Calculated properties

MgCdGe (F$\bar{4}$3m), [111] axis strained uniaxially by +0.75%
functional: DFT-PBEsol
mean atomic volume: 22 A^3/atom

PdAuIn$_2$ (P$\bar{3}$m1)
functional: DFT-PBEsol
mean atomic volume: 21 A^3/atom

Cd$_2$GaBiO$_6$ (R3)
functional: DFT-PBEsol
remark: without LO-TO splitting
top zone-centre optical mode: 607 1/cm

ZrTiN$_2$ (Cm)
functional: DFT (LDA)
remark: doubtful: it includes the strain energy of another functional's geometry
total energy with respect to the C2-ordered phase: -8.969 meV per atom

La$_2$Cr$_2$CSi$_2$ (I4/mmm), under an applied pressure of 4 GPa
functional: vdW-DF3-opt2
calculated E$_{gap}$: 0.0 eV

Ga$_2$S$_2$Te (I4$_1$md), [100] axis strained uniaxially by -0.5%
functional: DFT-HSE06
remark: doubtful: the cell may not be fully relaxed
electron effective mass m*: 0.42 m_e

rhombohedral barium bismuthate (R$\bar{3}$), strained +2.4% in shear between [0001] and [11$\bar{2}$0]
functional: DFT-r2SCAN
shear stress τ: 0.790 GPa

AgAu$_7$CuSn$_2$ (Cm), [100] axis strained uniaxially by -2.25%
functional: vdW-DF3-opt2
DOS within ~0.4 eV of E$_F$: 0.317 states/eV per atom

Y$_2$ScInO$_6$ (R$\bar{3}$)
functional: B1WC
calculated E$_{gap}$: 5.5 eV

carbon diselenide (CSe$_2$) (Pbcn)
functional: r2SCAN+rVV10
calculated E$_{gap}$: 2.6 eV

Nb$_3$Ru$_4$In (R$\bar{3}$m), +0.75% (0001) biaxial strain
functional: DFT-r2SCAN
DOS within ~0.2 eV of E$_F$: 1.034 states/eV per atom
strain energy: 2.115 meV per atom
half-trace of the in-plane stress tensor (compression negative): 2.609 GPa

C3H5NTe2 (P-1), at 4 GPa
functional: rVV10
calculated E$_{gap}$: 1.4 eV

RuCoNi (P3m1)
functional: SevenNet-0 (machine-learned potential)
mean atomic volume: 12 A^3/atom

PuSi3 (Pm-3m)
functional: DFT-r2SCAN
remark: not the ground state
mean atomic volume: 16 A^3/atom

BaVI$_4$ (P2/m)
functional: vdW-DF-cx
electron effective mass m*: 1.07 m_e

HfWMn$_4$ (F$\bar{4}$3m), with the lattice vectors of TiWMn$_4$
functional: DFT-HSE06
calculated E$_{gap}$: 0.0 eV

K$_2$NaGeOF$_5$ (I4mm), +0.75% (110) biaxial strain
functional: DFT-PBEsol
calculated E$_{gap}$: 3.3 eV

TaNbCo4 (P-3m1)
functional: DFT-r2SCAN
magnetization M: 1.2 Bohr magnetons per atom

rutile vanadium dioxide, [110] axis strained uniaxially by -1.5%
functional: MACE-MPA-0 (machine-learned potential)
strain energy: 2.225 meV per atom
σ$_{uniaxial}$ (tensile > 0): -4.596 GPa

In2Ga3As2Sb3 (R3m), +1.6% biaxial strain in the (0001) plane
functional: GAM
strain energy: 3.884 meV per atom
half-trace of the in-plane stress tensor (compression negative): 1.309 GPa

Si$_5$Ge$_4$Sn (Imm2)
functional: GFN1-xTB (tight binding)
mean atomic volume: 24 A^3/atom

Sr2NiO3Br (P4/nmm)
functional: PET-OMat-S (machine-learned potential)
lowest optical phonon frequency at Γ (imaginary shown as negative): 34.20 1/cm

KSbBr$_4$ (C2/m)
functional: TASK
m$_h$* (harmonic average over directions): 1.094 m_e

La4Co2ZnCd2 (Pm)
functional: DFT-PBEsol
DOS within ~0.2 eV of E$_F$: 0.804 states/eV per atom

Pb4GeS5 (I4), -2.4% biaxial strain in the (001) plane, other dimensions held
functional: mTASK
calculated E$_{gap}$: 1.4 eV

Hf3TiO8 (R-3m)
functional: PBEsol+DMFT
largest persistent d-electron local moment in the paramagnet: 0.022 Bohr magnetons
instantaneous d-shell moment (maximum over sites): 1.140 Bohr magnetons

La$_4$MgIn$_3$ (R$\bar{3}$m)
functional: DFT-PBEsol
DOS within ~0.2 eV of E$_F$: 0.874 states/eV per atom
G$_{VRH}$: 20.74 GPa
aggregate Young's modulus Y (VRH): 54.48 GPa
C$_{11}$: 91.09 GPa
C$_{12}$: 34.13 GPa
C$_{13}$: 21.14 GPa

niobium carbide (NbC) (P6$_3$/mmc)
functional: OFR2
formation energy: -0.7 eV/atom
expt.: NbC (cubic, Fm-3m): formation enthalpy = -138.1 kJ/mol (298 K)

Rh4NiAl5 (P4/mmm)
functional: DFT-PBEsol
formation energy: -1.0 eV/atom

ScGa$_2$Al$_2$ (I4/mmm)
functional: SevenNet-l3i5 (machine-learned potential)
mean atomic volume: 18 A^3/atom

U$_2$Hf (P6/mmm)
functional: rMS-RPBEl
DOS within ~0.2 eV of E$_F$: 1.742 states/eV per atom
mean Fermi velocity ⟨v$_F$⟩: 2.187 10⁵ m/s

CuAgBiF$_8$ (Cm)
functional: SevenNet-l3i5 (machine-learned potential)
mean atomic volume: 15 A^3/atom